Simulation summary

## ferroelectric orthorhombic hafnia, fluorine–titanium defect pair (FO–TiHf), charge -1, spin 1, on the O site with 3 Hf at a mean 2.10 Å, about C1 symmetry, nucleus: Ti with 6 O at 2.16 to 2.39 Å and 1 F at 2.20 Å, part of the defect and with the most spin
PBEsol on HSE06 geometries results
remark: not checked against measurements; the electron may be partly the host's own
nuclear quadrupole coupling constant C$_{Q}$ of ⁴⁷Ti: -23.9 MHz

## monoclinic zirconium dioxide, hafnium–titanium defect pair (HfZr–TiZr), charge -1, spin 1/2, about C1 symmetry, nucleus: Ti with 7 O at 2.03 to 2.34 Å, part of the defect and with the most spin
r2SCAN on HSE06 geometries results
remark: not checked against measurements
nuclear quadrupole coupling constant C$_{Q}$ of ⁴⁷Ti: 58.9 MHz

## anatase titanium dioxide in I4$_{1}$/amd, magnesium–nitrogen defect pair (MgTi–NO), charge 0, spin 1/2, about Cs symmetry, nucleus: Ti with 5 O at 1.85 to 2.11 Å and 1 N at 1.95 Å, 1.95 Å from the atom with the most spin
r2SCAN on HSE06 geometries results
nuclear quadrupole coupling constant C$_{Q}$ of ⁴⁷Ti: 26.5 MHz
Voronoi atomic spin population ρ: -0.023 electrons

## wurtzite AlN in P63mc, Ti on Al's site next to Y on Al's site, charge 0, spin 1/2, about Cs symmetry, nucleus: Ti with 4 N at 1.96 to 2.05 Å, part of the defect and with the most spin
HSE06 hybrid DFT results
remark: not checked against measurements
nuclear quadrupole coupling constant C$_{Q}$ of ⁴⁷Ti: -28.2 MHz
quadrupole asymmetry parameter: 0.02

## cubic magnesium oxide (MgO) in Fm-3m, scandium–titanium defect pair (ScMg–TiMg), charge 0, spin 3/2, about C2v symmetry, nucleus: Ti with 6 O at 2.17 to 2.23 Å, part of the defect and with the most spin
PBEsol on HSE06 geometries results
remark: not checked against measurements; the sign means little, as η is near 1
nuclear quadrupole coupling constant C$_{Q}$ of ⁴⁷Ti: -9.47 MHz

## HfSiO4 in I41/amd, Ti on Hf's site next to a vacancy of O, charge -2, spin 1, about Cs symmetry, nucleus: Ti with 6 O at 2.21 to 2.55 Å, part of the defect and with the most spin
DD-PBE0 on HSE06 geometries results
remark: not checked against measurements
nuclear quadrupole coupling constant C$_{Q}$ of ⁴⁷Ti: -19.1 MHz

## tetragonal STO in I4/mcm, ruthenium atom occupying a titanium lattice site (RuTi), charge +2, spin 1, about C1 symmetry, nucleus: Ti with 6 O at 1.88 to 2.01 Å, 3.93 Å from the atom with the most spin
r2SCAN on HSE06 geometries results
remark: not checked against measurements; some of the distortion may be the host's own
nuclear quadrupole coupling constant C$_{Q}$ of ⁴⁷Ti: 8.87 MHz

## 4H-silicon carbide, gallium–titanium defect pair (GaSi–TiSi), 4H polytype, charge 0, spin 1/2, on the hexagonal site of Si and the quasi-cubic site of Si, about Cs symmetry, nucleus: Ti with 4 C at 1.97 to 2.01 Å, part of the defect, 3.7 Å from the atom with the most spin
PBEsol on HSE06 geometries results
remark: not checked against measurements; probably depends on the cell's size
nuclear quadrupole coupling constant C$_{Q}$ of ⁴⁷Ti: 14.8 MHz